Computed values

Crystal; Symmetry; Case; Functional; Remark; Result
ordered MgGe0.5Si0.5O3; #146; under biaxial strain of +1% in the (0001) plane, other dimensions fixed; rigid-ion Morse (force field); -; "E_strain 3.139 meV per atom; mean biaxial stress (tension positive) 5.119 GPa"
BeSeO4; I-4; -; B3LYP; -; calculated E_gap 6.38 eV
SbSeS; #12; -; optB88-vdW; -; calculated smallest direct gap 0.973 eV
Sc2O3; R3m; +1.2% uniaxial strain along [11-20]; GGA-PBEsol; -; "mh* (harmonic average over directions) 0.962 m₀; E_strain 0.687 meV per atom; uniaxial normal stress (compression negative) 1.588 GPa"
ordered In0.5Ga0.5S0.25Se0.75; #156; +1% isotropic strain within the (0001) plane; PBE+D3(BJ); -; wavenumber of the lowest-lying optical phonon at the Brillouin zone centre (negative if imaginary) 20.19 1/cm
SrCaPb2O6; P4/mmm; -; GGA-PBEsol; doubtful; mean density of states in a window of roughly ±0.2 eV centred on EF 0.092 states/eV per atom
In8N7As; #8; -; PET-MAD-S 1.6 (machine-learned potential); -; "arithmetic mean of the Voigt and Reuss shear moduli 45.92 GPa; modulus of elasticity (Hill average) 122.2 GPa"
In2YAlN4; #6; -; PET-OMat-S (machine-learned potential); -; cell volume per atom 15.2 Å^3/atom
MgAgZnGe; #216; -; SevenNet-l3i5 (machine-learned potential); without LO-TO splitting; maximum zone-center phonon frequency (no LO-TO splitting) 188 1/cm
MoReTe4; #187; -; WC; -; "mean density of states in a window of roughly ±0.2 eV centred on EF 0.611 states/eV per atom; spin polarization near the Fermi level 13.52 %; largest on-site spin moment 0.291 μB"
MnFePtCo; #99; -1.2% isotropic strain within the (100) plane; GGA-PBEsol; doubtful; "lattice parameter c 6.491 angstrom; crystal density 12.34 g/cm³; average nearest-neighbor distance 2.471 angstrom; shortest Co nearest-neighbour distance 2.394 angstrom; maximum distance from Co to its first-shell neighbors 2.785 angstrom; out-of-plane strain normal to (100) 1.256 %"
Ni2InAs; Pmn21; -; PET-OMat-S (machine-learned potential); -; "arithmetic mean of the Voigt and Reuss shear moduli 46.04 GPa; modulus of elasticity (Hill average) 121.2 GPa; Poisson's ratio (Hill) 0.316; isotropic aggregate VP 4.535 km s⁻¹; polycrystalline transverse sound velocity 2.351 km s⁻¹; Debye temperature from elastic constants 315.5 K"